- reduced-density amorphous InGaZnO4 (ρ = 5.53 g cm⁻³), In atom (bonded to 5 O; 3.89 Å from the defect) at an O vacancy holding one H (charge +1; as H on metal; the missing O was bonded to 1 Ga and 2 Zn; nearest metals Ga at 1.7 Å, Zn at 2.0 Å, Ga at 3.0 Å, Zn at 3.1 Å and Ga at 3.7 Å): DFT (r2SCAN) (remark: such values missed their lab check, which had only other elements; a learned potential made the glass) ¹¹⁵In C_Q 163 MHz, quadrupolar asymmetry 0.53